With MGGAC, we obtain for RbGeO6I in P312 a calculated band gap of 4.07 eV.

With HSE06, we obtain for the (100) surface of monoclinic Ca2Rh2Zn in C2/c, no. 15 (14.1 Å slab) a density of states within about 0.2 eV of the Fermi level of 0.299 states/eV per atom.

Calculations on a sheet of W2SeTe3 with PBEsol yield a density of states within about 0.4 eV of the Fermi level of 0.252 states/eV per atom.

Calculations on a neutral Ga interstitial in tetragonal Ca2AgGa6Sn in P-4m2, no. 115 (30-atom supercell, referenced to the pure elements) with SevenNet-0 (machine-learned potential) yield a formation energy of 0.70 eV.